First-principles data

Calculations on an isolated Ag adatom on Ag(111) biaxially compressed by 3% with r2SCAN+rVV10 yield a distance to the closest Ag atom at the transition state for the easiest surface hop of 2.66 angstrom, a height above the topmost atom of the clean surface at the saddle point of the lowest-barrier hop of 2.13 angstrom, a Bader charge in the transition state (TS) of the easiest hop of 0.03 e and an abs(ms) of the adatom from Hirshfeld partitioning, saddle point of the lowest-barrier hop of 0.00 μ_B.
With r2SCAN+rVV10, we obtain for an isolated W adatom on one Ag layer pseudomorphic with Mo(110) (remark: the clean slab's structure differs between functionals; the added element's arrangement is assumed) a nearest Ag neighbor distance at the minimum-energy binding site of 2.71 angstrom, a height h at the preferred adsorption site, above the top atom of the clean surface of 2.00 angstrom, a Bader charge at the lowest-energy site of 0.29 e and a magnitude of the adatom's Hirshfeld magnetic moment (spin only) at the lowest-energy site of 3.95 μ_B.
With r2SCAN+rVV10, we obtain for the Mo adatom on pseudomorphic 2 ML Ag/Ru(0001) (remark: a lower site may have been missed; the adatom is metastable, as it's lower once it enters or rearranges the surface; the added element's arrangement is assumed) a nearest Ag neighbor distance at the minimum-energy binding site of 2.80 angstrom, a height h at the preferred adsorption site, above the top atom of the clean surface of 2.26 angstrom, a Bader charge at the lowest-energy site of 0.43 e and a magnitude of the adatom's Hirshfeld magnetic moment (spin only) at the lowest-energy site of 4.53 μ_B.